Computed values

At the PBEsol ΔSCF on r2SCAN+rVV10 geometries level, a surface Zr atom (bonded to 6 O, and to Cl of the adsorbate; 0.8 Å below the adsorbate-free surface's top heavy atom; one of 3 alike) beside the adsorbed product of the step SiCl3* → SiCl2* + Cl* (earlier: Si2Cl6 dissociates at its bond to SiCl3; SiCl3 = trichlorosilyl) on clean m-ZrO$_2$($\bar{1}$11) (coverage 0.75 per nm²) (remark: its lab check passed, but had no case like this; its calibration, in a metal, may not carry over; the product may have lower forms; less sure for a transition metal in a compound) shows a Zr 3d5/2 binding energy (referenced to the vacuum level of the adsorbate-free surface, calibrated to one measured line) of 186.30 eV. At the HSE06 ΔSCF on r2SCAN+rVV10 geometries level, a Zr atom (in C9H17N2Zr; bonded to 2 N and 5 C, and to F of the surface) of reacted ZrCp(NMe2)3 (split into C9H17FN2Zr (with F from the slab, with no bond to the surface) and C2H6N (on Si)) on SiO$_2$(101) (α-cristobalite, 4.9 F nm⁻²) (coverage 0.61 per nm²) (remark: its lab check passed, but had no case like this; its calibration, in a metal, may not carry over; other products may be lower; less sure for a transition metal in a compound) shows a Zr 3d5/2 binding energy (referenced to the vacuum level of the adsorbate-free surface, calibrated to one measured line) of 186.40 eV. At the HSE06 ΔSCF on r2SCAN+rVV10 geometries level, a Zr atom (in Cl2Zr; bonded to 2 Cl, and to 3 O of the surface) of the adsorbed product of the step O-H* + O-ZrCl3* → (O)2ZrCl2* + HCl (earlier: ZrCl4 binds at O-H and loses Cl as HCl) on hydroxylated α-Al$_2$O$_3$(0001) slab carrying 15.3 bridging OH groups per square nanometer of surface (coverage 0.73 per nm²) (remark: its lab check passed, but had no case like this; its calibration, in a metal, may not carry over; the product may have lower forms; less sure for a transition metal in a compound) shows a Zr 3d5/2 binding energy (referenced to the vacuum level of the adsorbate-free surface, calibrated to one measured line) of 185.95 eV. At the r2SCAN ΔSCF on r2SCAN+rVV10 geometries level, a Zr atom (bonded to 4 N, and to 2 O of the surface) of intact adsorbed Zr(NMe2)4 on clean m-HfO$_2$($\bar{1}$11) (coverage 0.76 per nm²) (remark: its lab check passed, but had no case like this; its calibration, in a metal, may not carry over; less sure for a transition metal in a compound) shows a Zr 3d5/2 binding energy (referenced to the vacuum level of the adsorbate-free surface, calibrated to one measured line) of 185.79 eV. According to r2SCAN ΔSCF on r2SCAN+rVV10 geometries, a Zr atom (in C8H25N4Zr; bonded to 4 N, and to O of the surface) of reacted Zr(NMe2)4 (turned into C8H25N4Zr (with H from the slab, on O)) on Si$_3$N$_4$(0001) (β phase, OH: 6.0 nm⁻², NH: 6.0 nm⁻²) (coverage 0.67 per nm²) (remark: its lab check passed, but had no case like this; the surface is metastable, as it has a lower form; its calibration, in a metal, may not carry over; other products may be lower; less sure for a transition metal in a compound) has a Zr 3d5/2 binding energy (referenced to the vacuum level of the adsorbate-free surface, calibrated to one measured line) of 186.33 eV.